Simulation summary

r2SCAN+rVV10 on rev-vdW-DF2 geometries run on WO3(001) (monoclinic, clean surface), ordered monolayer of the thiol C12H23F3S (R-SH → RS* + H*, R = 12,12,12-trifluorododecyl, H* on a surface anion), 3.69 molecules/nm², 2 per cell (remark: this kind of calculation missed its lab check; such changes were mostly too negative; protons moved, so the layer isn't quite the equation's product) finished: change in work function on coating (the step in the vacuum level, with no band bending) = 0.13 eV
rev-vdW-DF2 run on clean Ru(0001), ordered monolayer of the alkyne C6H10 (R-C≡CH → RCC* + ½ H2, R = butyl), 5.29 molecules/nm², 1 per cell (remark: this kind of calculation missed its lab check; such changes were mostly too negative) finished: change in work function on coating = -1.54 eV
optB88-vdW on rev-vdW-DF2 geometries run on clean W(110), ordered monolayer of the sulfonic acid C6H6O3S (R-SO3H → RSO3* + ½ H2, R = phenyl), 3.54 molecules/nm², 1 per cell (remark: this kind of calculation missed its lab check; such changes were mostly too negative; noisy by about 0.05 eV) finished: change in work function on coating = -3.07 eV
BEEF-vdW on rev-vdW-DF2 geometries run on hydroxylated α-Al2O3(0001) slab with 15.3 bridging OH per nm² of surface, ordered monolayer of the silanetriol C11H26O3Si (O-H* + R-Si(OH)3 → O-Si(OH)2R* + H2O, R = undecyl), 3.41 molecules/nm², 2 per cell (remark: this kind of calculation missed its lab check; such changes were mostly too negative; the silanes aren't cross-linked) finished: change in work function on coating (the step in the vacuum level, with no band bending) = 1.50 eV
optB88-vdW on rev-vdW-DF2 geometries run on clean Cu(111), ordered monolayer of the sulfonic acid C4H10O3S (R-SO3H → RSO3* + ½ H2, R = butyl), 4.55 molecules/nm², 1 per cell (remark: this kind of calculation missed its lab check; such changes were mostly too negative; noisy by about 0.05 eV) finished: change in work function on coating = -0.09 eV
optB88-vdW on rev-vdW-DF2 geometries run on clean Ag(111), ordered monolayer of the phosphonic acid C4H11O3P (R-PO(OH)2 → RPO3H* + ½ H2, R = butyl), 3.47 molecules/nm², 1 per cell (remark: this kind of calculation missed its lab check; such changes were mostly too negative; noisy by about 0.05 eV) finished: change in work function on coating = -0.58 eV
r2SCAN+rVV10 on rev-vdW-DF2 geometries run on bare monoclinic HfO2(-111), ordered monolayer of the thiol C12H23F3S (R-SH → RS* + H*, R = 12,12,12-trifluorododecyl, H* on a surface anion), 2.29 molecules per nm², 1 per cell (remark: this kind of calculation missed its lab check; such changes were mostly too negative) finished: change in work function on coating (the step in the vacuum level, with no band bending) = -0.40 eV
rev-vdW-DF2 run on bare Cu2O(111), ordered monolayer of the carboxylic acid C12H22O2 (R-COOH → RCOO* + H*, R = undec-10-enyl, H* on a surface anion), 3.23 molecules per nm², 1 per cell (remark: this kind of calculation missed its lab check; such changes were mostly too negative; a non-stoichiometric surface may be more stable; protons moved, so the layer isn't quite the equation's product; includes a rearrangement of the surface) finished: change in work function on coating (the step in the vacuum level, with no band bending) = -1.10 eV